Calculated properties

MgAu$_4$ (space group I4/m, no. 87) by DFT (r2SCAN) → free-carrier plasma energy without interband screening 7.76 eV, lowest bare plasma energy over all polarisations 7.63 eV, −Re(ε)/Im(ε) at a wavelength of 633 nm 1.8, solar absorptance of an opaque sample 23 %, luminous transmittance of a 10 nm thick film 42 %, bandwidth of hyperbolic dispersion 0.00 eV
MgCu4Sb (space group F-43m) by DFT (r2SCAN) → free-carrier plasma energy without interband screening 5.18 eV, lowest plasmon energy 15.05 eV, −Re(ε)/Im(ε) at a wavelength of 633 nm 0.55, solar absorptance of an opaque sample 33 %, luminous transmittance of a 10 nm thick film 21 %, avg. Im ε$_{inter}$ for λ from 800 to 2500 nm 43
MnPd$_7$Te$_2$ (space group I4/mmm, no. 139) by DFT (r2SCAN) → free-carrier plasma energy without interband screening 3.65 eV, lowest bare plasma energy over all polarisations 3.49 eV, −Re(ε)/Im(ε) at a wavelength of 633 nm 0.25, solar absorptance of an opaque sample 39 %, luminous transmittance of a 10 nm thick film 21 %, bandwidth of hyperbolic dispersion 0.00 eV
ZrNi$_6$Ga (space group P4/mmm, no. 123) by DFT (r2SCAN) → free-carrier plasma energy without interband screening 3.00 eV, lowest plasmon energy 15.32 eV, −Re(ε)/Im(ε) at a wavelength of 633 nm 0.25, solar absorptance of an opaque sample 38 %, luminous transmittance of a 10 nm thick film 17 %, bandwidth of hyperbolic dispersion 0.00 eV